Simulation summary

Crystal & System & Theory & Remark & Bader effective charge of the Zr being attacked [e] & Bader charge of the leaving oxygen [e] & Bader charge of the molecule-derived Cl [e] & net atomic charge of the transferred H from Bader analysis [e] \\
\hline
glassy Zr$_2$Al$_2$O$_7$ & reaction Zr-O + HCl → Zr-Cl + H-O of one molecule with one Zr-O bond, single 2.06 Å bond chosen for a low TS, attacked Zr in ZrO_7 coordination, leaving O in OAl_1Zr_2 coordination with angles of 101° and 137° to the bond, in the product & r²SCAN+rVV10 & a learned potential made the glass; other bonds change too; the molecule falls apart with no barrier; the attacked bond doesn't fully break & 2.66 & -1.44 & -0.80 & 0.64 \\